ordered Sc0.5Al0.5N in P3m1; HSEsol; calculated direct gap Eg,dir: 4.544 eV
Mg1 O1 in Fm-3m, -0.8% uniaxial strain along [111]; PBE0@PBE; calculated direct gap Eg,dir: 7.592 eV; vs experimental value: unstrained Mg1 O1 (Fm-3m): band gap 8.0 eV (probably optical gap)
ordered Rb0.5Na0.5LiO in Pmn21, +1.2% uniaxial strain along [001]; PBE0@PBE; calculated direct gap Eg,dir: 3.800 eV
ordered Sb2Se2.5S0.5, 2D sheet, +0.8% uniaxial strain in its plane, at right angles to a shortest lattice vector; PBE0@PBE; calculated direct gap Eg,dir: 2.284 eV
Al2 As3 Ga1 in Imm2, +3% biaxial strain in the (001) plane; HSE06@PBE; calculated direct gap Eg,dir: 1.688 eV
As3 Ga5 In1 P3 in P3m1, at 3 GPa; PBEsol; calculated direct gap Eg,dir: 0.645 eV
CdZnO2 in P3m1; PBE0; calculated direct gap Eg,dir: 1.993 eV
ordered Ge0.2Si0.8C in I-4, on the lattice of SnSi4C5; HSE06@PBE; calculated direct gap Eg,dir: 2.988 eV